1. Mn3VGeO7 in P6_3, hexagonal: PBE+U E_f -2.16 eV/atom
2. TiIn3O6 in R3, rhombohedral: DFT (LDA) (remark: doubtful: it includes the strain energy of another functional's geometry) E_f -2.13 eV/atom
3. In2GaP2As in P3m1, trigonal: DFT (LDA) (remark: doubtful: it includes the strain energy of another functional's geometry) E_f -0.25 eV/atom
4. TaWC2 in Pmm2, orthorhombic: PET-MAD-S 1.6 (machine-learned potential) E_f -0.29 eV/atom